Crystal	Case	Functional	Total net spin on magnesium atoms [electrons]	Total net spin on oxygen atoms [electrons]	Total net spin on osmium atoms [electrons]
periclase (MgO)	Mg-site Os, charge +1, spin 1/2, about D4h symmetry	r²SCAN on HSE06 geometries	0.01	0.23	0.76